DFT results

MgBaSi (space group P4/nmm), crystal structure from r2SCAN by LAK + Boltzmann transport with a constant mean free path (remark: not checked against measurements; its Fermi surface is small, so slight doping could change this greatly) -> transverse orbital magnetoresistance Δρ/ρ (averaged over three axes, with field times mean free path at 100 T nm) 2.9 %, transverse orbital magnetoresistance Δρ/ρ (averaged over three axes, with field times mean free path at 1000 T nm) 97 %, longitudinal orbital magnetoresistance Δρ/ρ (averaged over three axes, with field times mean free path at 100 T nm) 0.68 %, longitudinal orbital magnetoresistance Δρ/ρ (averaged over three axes, with field times mean free path at 1000 T nm) 4.6 %